LuTaN2O (Ima2) was studied in MACE-MPA-0 (machine-learned potential) (remark: doubtful), where its volume per atom equals 12.4 A^3/atom. Cs2SrPbCl6 (cesium strontium lead chloride) (Fm-3m) (in the Cs2SrCdCl6 lattice) was studied in HSE06, where its theoretical Eg^dir equals 5.191 eV. Ti2ZnN MAX phase (-2.4% uniaxial deformation along [1-100]) was studied in PBEsol (remark: without LO-TO splitting), where its highest-frequency Γ mode without LO–TO splitting equals 659 1/cm. Within HSE06, spinel CdIn2O4 (Fd-3m) (-1.2% biaxial strain in the (111) plane) is found to have a min. optical phonon freq. at Γ (imag. as negative) of 84.75 1/cm. Na2HgSiS3Se (Cm) was studied in r2SCAN+D3(BJ)-ATM, where its E_form equals -0.93 eV atom⁻¹. K4NiP2S8 (P-1) was studied in HSE06, where its theoretical Eg^dir equals 3.079 eV. Within r2SCAN+rVV10, HfTiSe2Te2 (P3m1) (ε_biax = -2% in the (0001) plane) (remark: without LO-TO splitting) is found to have a highest-frequency Γ mode without LO–TO splitting of 298 1/cm. Within PET-OMat-S (machine-learned potential), the Ta-Pt-Al compound TaPtAl (F-43m) is found to have a longitudinal sound velocity vl (polycrystalline) of 4.616 km/s, a polycrystalline transverse sound velocity of 2.385 km/s and a θD from the mean sound velocity of 300.0 K.